DFT results

Within hybrid DFT (HSE06), B2 CoFe (space group Pm$\bar{3}$m, No. 221) (+1.6% uniaxial strain along [001], other dimensions held) is found to have a net magnetic moment μ of 2.48 μB/atom. Measurements on unstrained CoFe (Pm-3m) find a saturation moment per atom of 2.4 μB (nearly complete atomic order).